Calculated properties

LAK on r²SCAN geometries gives a Ga atom (neighbours O at 1.91, 1.91, 1.96 and 2.01 Å; H at 1.57 Å; nearest metal Ga at 2.77 Å; 1.57 Å from the defect) at an O vacancy with one H 2.1 Å away (charge -1; as H on metal; the missing O was bonded to 3 Ga; the metals nearest to the vacant site are Ga at 1.4 Å, Ga at 1.6 Å, Ga at 2.2 Å, Ga at 3.2 Å and Ga at 3.6 Å) in am-Ga2O3 (remark: such values missed their lab check; a learned potential made the glass; metals trap two of the electrons) a ⁷¹Ga QCC (C_Q) of -21.4 MHz and an electric-field-gradient (EFG) asymmetry η of 0.60. LAK on r²SCAN geometries predicts that a Ga atom (with a share of the trapped electrons; neighbours O at 1.87, 1.97 and 1.98 Å; nearest metal Zn at 2.60 Å; 1.54 Å from the defect) at an O vacancy with one H 2.0 Å away (charge -1; as H on metal; the missing O was bonded to 2 Ga and 2 Zn; the metals nearest to the vacant site are Ga at 1.5 Å, Zn at 1.6 Å, Ga at 2.0 Å, Zn at 2.7 Å and Zn at 2.8 Å) in amorphous Ga-Zn-O with Ga:Zn = 2:1 (remark: such values missed their lab check; a learned potential made the glass; metals trap two of the electrons) has a ⁷¹Ga QCC (C_Q) of -27.1 MHz and an electric-field-gradient (EFG) asymmetry η of 0.43. r²SCAN with semicore states gives a Ga atom (bonded to 5 O at 1.83 to 2.03 Å) in amorphous Ga-Zn oxide (Ga:Zn = 5:1) (defect-free, quenched sample 5) (remark: such values missed their lab check; a learned potential made the glass) a ⁷¹Ga QCC (C_Q) of 19.7 MHz. LAK on r²SCAN geometries gives a Ga atom (bonded to 4 O; 3.30 Å from the defect) at an O vacancy holding one H (charge -1; as H on metal; the missing O was bonded to 1 In, 1 Ga and 1 Zn; nearest metals In at 1.6 Å, Zn at 1.9 Å, Ga at 2.1 Å, Ga at 3.1 Å and Ga at 3.3 Å) in non-crystalline In–Ga–Zn oxide with [In]:[Ga]:[Zn] = 1:2:1 (remark: such values missed their lab check; a learned potential made the glass; it may ionize in a larger cell; metals trap two of the electrons, and in HSE06 such forms are almost never as stable as charge +1; includes a lasting rearrangement of the glass; the sign means little, as η is near 1) a ⁷¹Ga QCC (C_Q) of -8.1 MHz.